hexagonal BaRh6Ge4 in #187, neutral Rh_Ge (9-fold site), 33 atoms/cell by HSE → density of states within about 0.4 eV of the Fermi level 0.464 states/eV per atom